At the GGA-PBE level, a Mg$_{2}$AsI(11$\bar{2}$0) slab in R3m, no. 160 (4.4 Å thick) shows a ⟨d$_{NN}$⟩ of 2.583 Å, a geometric slab thickness excluding atomic radii of 3.039 Å and a shortest nearest-neighbor distance of 2.488 Å. According to r²SCAN, the (001) surface plane of CaC$_{2}$ (calcium carbide) in I4/mmm, no. 139 (12.7 Å thick) has a ⟨d$_{NN}$⟩ of 1.683 Å, a geometric slab thickness excluding atomic radii of 10.76 Å and a shortest nearest-neighbor distance of 1.252 Å. At the GGA-PBE level, a β-tin(100) slab (8.9 Å thick) shows a ⟨d$_{NN}$⟩ of 3.058 Å, a geometric slab thickness excluding atomic radii of 5.699 Å and a shortest nearest-neighbor distance of 3.025 Å. According to GGA-PBEsol, an ordered MnSe$_{0.5}$Te$_{0.5}$(11$\bar{2}$0) slab in R3m, no. 160 (8.5 Å thick) (remark: not the ground state) has a ⟨d$_{NN}$⟩ of 2.520 Å, a geometric slab thickness excluding atomic radii of 7.162 Å and a shortest nearest-neighbor distance of 2.448 Å. According to GGA-PBE, a Tl$_{6}$TeO$_{6}$(0001) slab in R$\bar{3}$, no. 148 (7.5 Å thick) has a ⟨d$_{NN}$⟩ of 2.174 Å, a geometric slab thickness excluding atomic radii of 4.647 Å and a shortest nearest-neighbor distance of 1.952 Å. At the r²SCAN level, a Cu$_{5}$Pt(010) slab in Cmmm, no. 65 (16.1 Å thick) shows a ⟨d$_{NN}$⟩ of 2.543 Å, a geometric slab thickness excluding atomic radii of 14.37 Å and a shortest nearest-neighbor distance of 2.512 Å. At the GGA-PBEsol level, the (010) surface of TiVO4 in Pc (4.6 Å film) shows a ⟨d$_{NN}$⟩ of 1.791 Å, a geometric slab thickness excluding atomic radii of 4.188 Å and a shortest nearest-neighbor distance of 1.770 Å. According to GGA-PBE, a GeBi$_{2}$S$_{2}$Te$_{2}$(10$\bar{1}$1) slab in R$\bar{3}$m, no. 166 (10.6 Å thick) has a ⟨d$_{NN}$⟩ of 2.713 Å, a geometric slab thickness excluding atomic radii of 11.85 Å and a shortest nearest-neighbor distance of 2.376 Å. According to GGA-PBE, the (11-20) surface plane of K4ZnCSe in #160 (11.1 Å film) has a ⟨d$_{NN}$⟩ of 2.595 Å, a geometric slab thickness excluding atomic radii of 8.865 Å and a shortest nearest-neighbor distance of 1.850 Å. At the GGA-PBE level, a fluorite-type platinum dialuminide(110) slab (10.5 Å thick) shows a ⟨d$_{NN}$⟩ of 2.532 Å, a geometric slab thickness excluding atomic radii of 8.254 Å and a shortest nearest-neighbor distance of 2.515 Å. At the GGA-PBE level, a quaternary Heusler CoFeVSi(110) slab (8.0 Å thick) (remark: doubtful) shows a ⟨d$_{NN}$⟩ of 2.361 Å, a geometric slab thickness excluding atomic radii of 6.052 Å and a shortest nearest-neighbor distance of 2.268 Å. According to GGA-PBE, a RuMnP$_{2}$(010) slab in Pmc2$_{1}$, no. 26 (6.1 Å thick) has a ⟨d$_{NN}$⟩ of 2.238 Å, a geometric slab thickness excluding atomic radii of 5.036 Å and a shortest nearest-neighbor distance of 2.222 Å. According to GGA-PBEsol, a B32 lithium aluminide(110) slab (4.5 Å thick) has a ⟨d$_{NN}$⟩ of 2.685 Å, a geometric slab thickness excluding atomic radii of 2.629 Å and a shortest nearest-neighbor distance of 2.615 Å. According to GGA-PBE, an Al$_{2}$Sc$_{2}$YN$_{5}$(100) slab in C2/m, no. 12 (4.6 Å thick) has a ⟨d$_{NN}$⟩ of 1.915 Å, a geometric slab thickness excluding atomic radii of 3.390 Å and a shortest nearest-neighbor distance of 1.806 Å. According to GGA-PBEsol, the (100) surface of Ti2Mo3 in C2/m (19.0 Å film) has a ⟨d$_{NN}$⟩ of 2.606 Å, a geometric slab thickness excluding atomic radii of 17.40 Å and a shortest nearest-neighbor distance of 2.477 Å. At the GGA-PBEsol level, a D022 niobium trialuminide(100) slab (3.8 Å thick) shows a ⟨d$_{NN}$⟩ of 2.639 Å, a geometric slab thickness excluding atomic radii of 1.861 Å and a shortest nearest-neighbor distance of 2.609 Å. According to GGA-PBEsol, the (10$\bar{1}$0) surface plane of AlN (aluminum nitride) (8.1 Å thick) has a ⟨d$_{NN}$⟩ of 1.823 Å, a geometric slab thickness excluding atomic radii of 6.202 Å and a shortest nearest-neighbor distance of 1.768 Å. According to GGA-PBEsol, the (11-20) surface of PtCoO2 in R-3m (4.2 Å film) has a ⟨d$_{NN}$⟩ of 1.865 Å, a geometric slab thickness excluding atomic radii of 2.781 Å and a shortest nearest-neighbor distance of 1.827 Å. At the GGA-PBEsol level, a ZnCd$_{2}$MgS$_{4}$(11$\bar{2}$0) slab in P3m1, no. 156 (10.0 Å thick) shows a ⟨d$_{NN}$⟩ of 2.389 Å, a geometric slab thickness excluding atomic radii of 8.592 Å and a shortest nearest-neighbor distance of 2.242 Å. According to GGA-PBE, the (11-20) surface of PtSeTe in P3m1 (3.9 Å film) has a ⟨d$_{NN}$⟩ of 2.521 Å, a geometric slab thickness excluding atomic radii of 2.453 Å and a shortest nearest-neighbor distance of 2.511 Å. According to r²SCAN, the (10$\bar{1}$0) surface plane of K$_{2}$TiF$_{6}$ (potassium hexafluorotitanate) in P$\bar{3}$m1, no. 164 (14.8 Å thick) has a ⟨d$_{NN}$⟩ of 2.065 Å, a geometric slab thickness excluding atomic radii of 12.98 Å and a shortest nearest-neighbor distance of 1.851 Å. At the GGA-PBEsol level, a C54 titanium digermanide(010) slab in Fddd, no. 70 (8.5 Å thick) shows a ⟨d$_{NN}$⟩ of 2.580 Å, a geometric slab thickness excluding atomic radii of 7.447 Å and a shortest nearest-neighbor distance of 2.550 Å. At the GGA-PBE level, an ordered Rb$_{0.5}$K$_{0.5}$Cl(110) slab in P4/mmm, no. 123 (9.8 Å thick) shows a ⟨d$_{NN}$⟩ of 3.218 Å, a geometric slab thickness excluding atomic radii of 6.673 Å and a shortest nearest-neighbor distance of 3.144 Å. At the GGA-PBE level, the (11-20) surface of PdCoOSe in R3m (9.5 Å film) shows a ⟨d$_{NN}$⟩ of 2.025 Å, a geometric slab thickness excluding atomic radii of 9.179 Å and a shortest nearest-neighbor distance of 1.771 Å. According to GGA-PBEsol, a thin film exposing the (001) face of CoRuSi$_{2}$ (thickness ≈ 9 Å, Ni substituted for the outermost Ru) has a ⟨d$_{NN}$⟩ of 2.306 Å, an out-of-plane distance between the outermost atoms of 7.302 Å and a nearest-neighbor distance between a substituted site and the rest of the film of 2.278 Å. At the GGA-PBEsol level, a NbTiN$_{2}$(001) slab in I4$_{1}$/amd, no. 141 (4.3 Å thick) shows a ⟨d$_{NN}$⟩ of 2.117 Å, a geometric slab thickness excluding atomic radii of 2.365 Å and a shortest nearest-neighbor distance of 2.097 Å. At the GGA-PBEsol level, a thin film exposing the (110) face of ordered Mg$_{0.5}$Zn$_{0.5}$O (around 8 Å thick, {100} surface in the parent cubic setting, substitutional Fe on the outermost Zn sites) shows a ⟨d$_{NN}$⟩ of 2.112 Å, an out-of-plane distance between the outermost atoms of 6.487 Å and a nearest-neighbor distance between a substituted site and the rest of the film of 2.118 Å. At the PBE+D3(BJ) level, a sheet of AuI in P42/ncm (3 layers) shows a ⟨d$_{NN}$⟩ of 2.665 Å, an out-of-plane distance between the outermost atoms of 18.41 Å and an average layer spacing d$_{avg}$ of 6.992 Å. According to GGA-PBE, an ordered In$_{0.5}$Ga$_{0.5}$N(11$\bar{2}$0) slab in R3m, no. 160 (5.1 Å thick) has a ⟨d$_{NN}$⟩ of 1.952 Å, a geometric slab thickness excluding atomic radii of 3.704 Å and a shortest nearest-neighbor distance of 1.868 Å. At the GGA-PBEsol level, a Sr$_{2}$CN$_{2}$Cl$_{2}$(010) slab in C2/m, no. 12 (6.3 Å thick) shows a ⟨d$_{NN}$⟩ of 2.067 Å, a geometric slab thickness excluding atomic radii of 4.557 Å and a shortest nearest-neighbor distance of 1.233 Å. According to PBE+D3(BJ), a sheet of Li4OI2 in I4/mmm (2 layers) has a ⟨d$_{NN}$⟩ of 2.185 Å, an out-of-plane distance between the outermost atoms of 12.31 Å and an average layer spacing d$_{avg}$ of 7.575 Å. At the GGA-PBE level, the (010) surface of Ba3Zn2As4 in C2/m (6.8 Å film) shows a ⟨d$_{NN}$⟩ of 2.701 Å, a geometric slab thickness excluding atomic radii of 4.723 Å and a shortest nearest-neighbor distance of 2.348 Å.